Computed values

B1 LiCl by r²SCAN -> enthalpy of formation -2.07 eV/atom [measured: formation enthalpy -408.6 kJ/mol (298 K)]
2H-VTe2 (P63/mmc), temperature: 300 by Boltzmann equation in r2SCAN+D4 -> mode-averaged phonon linewidth normalized by frequency at 300 K in r2SCAN with van der Waals corrections 1.0 %, relative coherence contribution to the lattice thermal conductivity at 300 K (BTE, r2SCAN) 0.00 %
Chevrel-phase PbMo6S8 by r²SCAN -> enthalpy of formation -0.80 eV/atom
Co1 Ga7 Ni2 (I4/mmm, #139), spin-orbit: if heavy by r²SCAN -> r2SCAN logarithmically averaged phonon energy ħω_log, with the spin-orbit coupling correction if any 14.4 meV, clean-limit London penetration depth (r2SCAN, with any spin-orbit correction) 67 nm, coherence length ξ of the defect-free superconductor from r2SCAN, with any correction for spin-orbit interaction 142 nm, r2SCAN Fermi-surface spread of the superconducting gap Δk, including any spin-orbit correction 25 %, product λ⟨ω²⟩ of EPC constant and mean square phonon frequency in r2SCAN, with any SOC correction 185 meV²
As1 Cu4 Ir1 Pd2 Pt1 (Amm2, #38) by r2SCAN, intrinsic part, bands filled at 300 K -> spin Hall conductivity (r2SCAN) 490 ħ/e S/cm, r2SCAN spin Hall conductivity with spin polarization parallel to the spin current 234 ħ/e S/cm
Hf1 S3 (P21/m, #11) by r2SCAN+rVV10 -> electron density-of-states effective mass 1.36 m_e, hole DOS mass 2.13 m_e, minimum CB to CB+1 separation ΔE_min around the CBM 0.64 eV, smallest principal value of the conduction-band effective mass tensor 0.28 m_e, electron effective mass in the heaviest direction 14.2 m_e, energy of the lowest opposite-spin conduction state above the conduction band minimum 0.00 eV
Ga1 In1 Se3 (Cm, #8), wavelength: 850, thickness: 800, diameter: 10, bias: 2.8, gap: HSE06, bands: hse06 by a photodiode's simulation (drift-diffusion, with HSE06's gap and carriers and r2SCAN+rVV10's spectrum) -> photodiode cut-off frequency 6.81 GHz, quantum efficiency at a wavelength of 850 nm 41 %, η × f_3dB 2.76 GHz, photodiode saturation current density 2509.4 A/cm²
Hf4 Si3 (Cmcm, #63) by a learned potential, on a structure that the potential relaxed and DFT didn't -> equilibrium volume V0 from ML force field relaxation only (no DFT relaxation) 17.85 Å3/atom, E_f (MLIP energy and geometry, not DFT-relaxed) -0.713 eV/atom, ML-potential decomposition energy (negative if stable, structure relaxed by the potential and not by DFT) 131 meV per atom
Ge2 Sb1 Sc1 Te6 (R3, #146) by HSE06 -> computed direct gap Eg^dir 1.61 eV
B4 Hf1 Ti1 (P6/mmm, #191) by r²SCAN -> crystal density 8.11 g/cm^3, decomposition energy ΔEd (compound minus competing phases) 12 meV per atom, cohesive energy 7.05 eV/atom, N(EF) 0.11 per eV per atom
Cu4 Ge4 Li1 Mg4 (Pmm2, #25) by r2SCAN+rVV10 -> magnetic moment per atom 0.00 μB/atom
N1 Ta1 W1 (P4/nmm, #129) by r2SCAN, harmonic -> min ω_opt(Γ) (r2SCAN, < 0 if imaginary) 113 cm-1, highest q = 0 phonon frequency from the analytic part of the r2SCAN dynamical matrix 607 cm-1, r2SCAN minimum phonon frequency ω_min over cell-doubling modes (< 0 if imaginary) 61 cm-1, r2SCAN most negative phonon frequency (0 if no imaginary modes) 0 cm-1, highest lattice vibrational frequency from the r2SCAN meta-GGA 610 cm-1, average phonon frequency (r2SCAN) 288 cm-1
Ac4As3 (Pm-3m) by r2SCAN with the coupling to phonons -> electronic specific heat coefficient γ calculated with r2SCAN 10.19 mJ/(mol K²)
AgAl2Ge2As5 (C2) by r²SCAN -> computed direct gap Eg^dir 0.69 eV
CuGaAlF7 (P-1) by r2SCAN+D4 -> enthalpy of formation -2.92 eV/atom
parawollastonite-type CdSiO3 by r²SCAN -> shear modulus G 42 GPa, Young's modulus 113 GPa